DFT results

## Ga₄AgBa₂Ge₃ (P4̄m2, tetragonal), neutral barium vacancy (VBa), 30-atom cell, from the pure elements
optB88-vdW results
remark: doubtful: it includes the strain energy of another functional's geometry
formation energy: 2.9 eV

## La3Cu (Imm2), neutral Cu vacancy, 36-atom cell, La-rich
DFT (r2SCAN) results
remark: doubtful: this method may have relaxed the cell to another structure than the given one
formation energy: 0.3 eV

## Pd3Te2 (R32), neutral Pd-on-Te antisite, 35-atom cell, Pd-rich
AM05 results
remark: doubtful: it includes the strain energy of another functional's geometry
formation energy: 2.2 eV

## Pb₆SSe₂Te₃ (P3m1, trigonal), neutral lead vacancy (VPb) (site 4 of 6), 36-atom cell, from the pure elements
WC results
remark: doubtful: it includes the strain energy of another functional's geometry
formation energy: 2.3 eV